First-principles data

Q: What does transition-state theory on ωB97M-V//r²SCAN+rVV10 give for the etch step (*N)SiF3 + HCOOH(g) → *NH + SiF3(OCHO)(g) (HCOOH breaking the last Si-N back bond; once the site has reacted with 2 HF) on β-Si3N4(0001) with surface densities of 6.0 NH2/nm² and 6.0 NH/nm² (1.50 nm² cell) (remark: r2SCAN+rVV10 missed its lab check on barriers)?
A: The log10 of the pseudo-first-order rate constant in s⁻¹ per free site, from the gas at 1 Torr and 25 °C is -3.9, the log10 of the pseudo-first-order rate constant in s⁻¹ per free site, from the gas at 1 Torr and 250 °C is -2.2, the log10 of the pseudo-first-order rate constant in s⁻¹ per free site, from the gas at 1 Torr and 600 °C is -1.2, the log10 of the rate constant (s⁻¹) from the adsorbed state at 25 °C is -3.4, the log10 of the rate constant (s⁻¹) from the adsorbed state at 250 °C is 2.8 and the log10 of the rate constant (s⁻¹) from the adsorbed state at 600 °C is 6.1.

Task: estimate the transition-state theory on HSE06-D3(BJ)//r²SCAN+rVV10 with a CCSD(T) cluster correction result for the etch step (*O)2Si(OH)2 + H2O(g) → (*O)Si(OH)3 + *OH (H2O breaking the Si-O back bond, with a neighbouring group of the surface as the proton's relay; once the site has reacted with 1 H2O) on (101) surface of α-cristobalite SiO2 with a single-silanol density of 4.9 nm⁻² (1.63 nm² cell) (remark: r2SCAN+rVV10 missed its lab check on barriers; a higher saddle may lie on the way).
Answer: common logarithm of the rate in s⁻¹ per empty site for crossing the barrier from the gas at 1 Torr and 25 °C -23.9, common logarithm of the rate in s⁻¹ per empty site for crossing the barrier from the gas at 1 Torr and 250 °C -13.2, common logarithm of the rate in s⁻¹ per empty site for crossing the barrier from the gas at 1 Torr and 600 °C -7.5, log10 of the rate constant in s⁻¹ for reaction from the adsorbed state at 25 °C -23.3, log10 of the rate constant in s⁻¹ for reaction from the adsorbed state at 250 °C -8.5 and log10 of the rate constant in s⁻¹ for reaction from the adsorbed state at 600 °C -0.6